We ran hybrid DFT (HSE06) on magnesium zinc oxide (MgZnO2) (No. 166) and found that its electronic permittivity is 3.58, its lowest optical vibration at Γ is 167 cm⁻¹ and its highest vibration at Γ, with the longitudinal shift is 663 cm⁻¹.
We ran DFT (r2SCAN) on CaPd2P2 (I4/mmm) and found that its formation energy is -0.9 eV/atom.
We ran DFT (r2SCAN) on double perovskite lanthanum magnesium titanate and found that its lattice thermal conductivity in its best direction at 300 K by the Boltzmann equation in r2SCAN is 4.82 W/(m K).
We ran HSE06 with independent particles, at long wavelengths on cesium copper oxide (CsCu3O2) (No. 164) and found that its long-wave birefringence by independent particles on HSE06's bands is 0.242 and its long-wave refractive index by independent particles on HSE06's bands is 1.95.
When gadolinium aluminum sulfide (Gd3AlS6) (No. 36) is calculated with DFT (r2SCAN) (remark: the magnetic order is undecided), the magnetic moment is 0.0 μB/atom.
We ran DFT (r2SCAN) on Ti4GaC3 MAX phase and found that its ratio of the second-greatest to the greatest of the three principal plasma energies is 1, its share of sunlight that a flat surface absorbs is 47 %, its transmittance of daylight through a film 200 nm thick is 0.00 %, its plasmonic quality −ε1/ε2 at 555 nm is 0.00, its reflectance at 555 nm is 52 % and its contrast of the reflectance between polarisations at 555 nm is 5 points.
When cubic platinum dibismuthide is calculated with DFT (r2SCAN), the magnetic moment is 0.0 μB/atom.
We ran r2SCAN+D4 on silicon monoselenide (No. 36) and found that its lattice thermal conductivity in r2SCAN with dispersion forces at 300 K in the best direction is 15.1 W/(m K).
When yttrium gallium antimonide (Y5Ga2Sb2) (No. 64) is calculated with Meep, on r2SCAN+rVV10, the wire-grid extinction ratio at 365 nm is 22.3 dB and the wire-grid transmittance at 365 nm is 67 %.
When the Ti-Sn compound TiSn2 (No. 70) is calculated with DFT (PBEsol), the logarithmic mean energy of the phonons that couple is 12.4 meV, the London penetration depth without defects is 69 nm, the coherence length without defects is 230 nm, the spread of the superconducting gap over the Fermi surface is 81 % and the product of λ and the phonons' mean square energy is 172 meV².
We ran r2SCAN+rVV10 on TiAsTe (Immm) and found that its formation energy is -0.8 eV/atom.
We ran DFT (r2SCAN) on the Tm-Pt compound Tm3Pt (No. 62) (no spin) and found that its formation energy is -0.8 eV/atom.